DFT results

BaRuZnP (space group P4/nmm), (100) surface, 7.9 Å film | r2SCAN | workfunction: 2.79 eV
NbSiSe (space group P4/nmm), two-dimensional (2D) nanosheet, 1 ML | r2SCAN (remark: doubtful) | workfunction: 4.61 eV
CuPt3Mn (space group Cmcm), (001) slab, 5.8 Å thick film | r2SCAN (remark: not the ground state) | workfunction: 5.03 eV
ScGaAl, (001) film, about 8 Å thick (on the ordered crystal's own axes), with Ge for the outermost Ga | PBEsol | workfunction: 3.27 eV
Ta4W (space group I4/m), (100) surface, 7.3 Å film | r2SCAN+SOC | workfunction: 4.06 eV
Zn3Zr2Sc (space group P4/mmm), (110) slab, 9.3 Å thick film | HSE06 | workfunction: 4.06 eV
TaHf2S3Te3 (space group Cm), two-dimensional (2D) nanosheet, 2-layer stack | r2SCAN+D3(BJ) (remark: doubtful) | workfunction: 4.70 eV
CuAg (space group R-3m), (11-20) slab, 4.1 Å thick film | vdW-DF-cx | workfunction: 4.24 eV
NiRu2 (space group Cmcm), (001) slab, 8.4 Å thick film | HSE06 | workfunction: 5.10 eV
NiAs-type AlP (space group P63/mmc), (11-20) surface, 8.9 Å film | HSE06 | workfunction: 5.76 eV
BaCa3Pd (space group P63/mmc), (10-10) surface, 14.1 Å film | r2SCAN | workfunction: 2.49 eV
Pd3Se2 (space group Cmcm), (100) slab, 3.6 Å thick film | r2SCAN | workfunction: 4.99 eV
PtFeSc2 (space group P4/mmm), (110) slab, 11.2 Å thick film | PBEsol | workfunction: 4.00 eV
Pd3Eu, (111) surface slab, ca. 7 Å thick | HSE06 | workfunction: 3.56 eV
AlMn5Nb4 (space group P4/mmm), (110) slab, 4.3 Å thick film | PBEsol | workfunction: 4.43 eV
V5Ti (space group C2/m), (110) slab, 10.9 Å thick film | PBEsol | workfunction: 3.94 eV
TiCoGa2, (001) film, about 9 Å thick (on the ordered crystal's own axes), with Si for the outermost Ga | rMS-RPBEl | workfunction: 4.50 eV
Zn2Pd2Ca (space group I4/mmm), (100) slab, 4.1 Å thick film | PBEsol | workfunction: 3.93 eV
Au3Ag8, (100) film, about 9 Å thick ({510} on the underlying cubic axes), with Pd for the outermost Ag | HSE06 | workfunction: 4.43 eV
Sc4BBi2 (space group I4/mmm), (001) slab, 7.5 Å thick film | HISS+SOC | workfunction: 2.68 eV
AuMoV2 (space group P4/nmm), (001) slab, 12.3 Å thick film | r2SCAN | workfunction: 4.87 eV
Zr3C2O (space group C2/m), (010) slab, 4.9 Å thick film | HISS | workfunction: 2.70 eV
GeSi3C3Sn (space group Amm2), (010) slab, 17.2 Å thick film | HSE06 | workfunction: 4.97 eV
RhRu3 (space group Imm2), (100) slab, 8.1 Å thick film | SOGGA | workfunction: 4.49 eV